Calculated properties

Q: What does r2SCAN+rVV10 shifted to the HSE06 gap give for NaLiNpSe3 (space group P21/m)?
A: The refractive index at 589 nm (at 19° from a) is 2.74, the refractive index at 589 nm (along b) is 3.11 and the refractive index at 589 nm (at 20° from c) is 3.26.